DFT results

[r2SCAN+D3(BJ)] Rh₃SiY₂ (R-3m), neutral B at an interstitial site (Bᵢ), 24-atom cell, from the pure elements: formation energy = 1.35 eV
[r2SCAN meta-GGA] MgRh₂Si (Fm-3m), neutral antisite Si on the Mg sublattice (SiMg), 32-atom cell, from the pure elements: formation energy = 0.64 eV